Q: What does WC give for TaV2Ni6Zn3 [Cmmm] (remark: doubtful: it includes the strain energy of another functional's geometry)?
A: The energy of mixing ΔE_mix (reference states: VNi2Zn and TaNi2Zn, both in space group P4/mmm) is -7.787 meV per atom.